Simulation summary

RuSc2Tc3 [R-3m, No. 166] | DFT (PBEsol) | logarithmic average phonon frequency ω_log 16.1 meV | London penetration depth λ_L in the clean limit 54 nm | ξ_0 (clean limit) 32 nm | relative width of the superconducting gap distribution on the Fermi surface 57 % | twice the first moment of the Eliashberg function α²F(ω) 293 meV²
IIn2La2 [P6_3/mmc, No. 194] | DFT (PBEsol) | logarithmic average phonon frequency ω_log 8.7 meV | twice the first moment of the Eliashberg function α²F(ω) 33 meV²
AuBiPb [I4mm, No. 107] | DFT (PBEsol) | logarithmic average phonon frequency ω_log 4.1 meV | London penetration depth λ_L in the clean limit 47 nm | ξ_0 (clean limit) 127 nm | relative width of the superconducting gap distribution on the Fermi surface 36 % | twice the first moment of the Eliashberg function α²F(ω) 39 meV²
HfMoTi [P3m1, No. 156] | DFT (PBEsol) | logarithmic average phonon frequency ω_log 12.1 meV | London penetration depth λ_L in the clean limit 64 nm | ξ_0 (clean limit) 57 nm | relative width of the superconducting gap distribution on the Fermi surface 47 % | twice the first moment of the Eliashberg function α²F(ω) 188 meV² | defect-free depairing current density j_dp 44 MA/cm²
In2Mg [Cmmm, No. 65] | DFT (PBEsol) | logarithmic average phonon frequency ω_log 8.3 meV | London penetration depth λ_L in the clean limit 30 nm | ξ_0 (clean limit) 874 nm | relative width of the superconducting gap distribution on the Fermi surface 33 % | twice the first moment of the Eliashberg function α²F(ω) 76 meV²
Ag3Na2Pt [R-3m, No. 166] | DFT (PBEsol) | logarithmic average phonon frequency ω_log 9.9 meV | twice the first moment of the Eliashberg function α²F(ω) 24 meV²
HfTe [P4/nmm, No. 129] | DFT (PBEsol) | logarithmic average phonon frequency ω_log 9.3 meV | London penetration depth λ_L in the clean limit 84 nm | ξ_0 (clean limit) 152 nm | relative width of the superconducting gap distribution on the Fermi surface 123 % | twice the first moment of the Eliashberg function α²F(ω) 84 meV²
B6Tl [Pm-3m, No. 221] | DFT (PBEsol) | logarithmic average phonon frequency ω_log 29.9 meV | London penetration depth λ_L in the clean limit 53 nm | ξ_0 (clean limit) 92 nm | relative width of the superconducting gap distribution on the Fermi surface 61 % | twice the first moment of the Eliashberg function α²F(ω) 2160 meV²
Zr2Nb5Zn [P4/mmm] | DFT (PBEsol) | logarithmic average phonon frequency ω_log 13.7 meV | London penetration depth λ_L in the clean limit 54 nm | ξ_0 (clean limit) 27 nm | relative width of the superconducting gap distribution on the Fermi surface 32 % | twice the first moment of the Eliashberg function α²F(ω) 279 meV²
InIrSn [F-43m, No. 216] | DFT (PBEsol) | logarithmic average phonon frequency ω_log 9.4 meV | London penetration depth λ_L in the clean limit 36 nm | ξ_0 (clean limit) 636 nm | relative width of the superconducting gap distribution on the Fermi surface 50 % | twice the first moment of the Eliashberg function α²F(ω) 80 meV²
LiCuAl2 [Fm-3m] | DFT (PBEsol) | logarithmic average phonon frequency ω_log 16.4 meV | twice the first moment of the Eliashberg function α²F(ω) 159 meV²
H3PdSr [Pm-3m, No. 221] | DFT (PBEsol) | logarithmic average phonon frequency ω_log 67.1 meV | twice the first moment of the Eliashberg function α²F(ω) 2221 meV²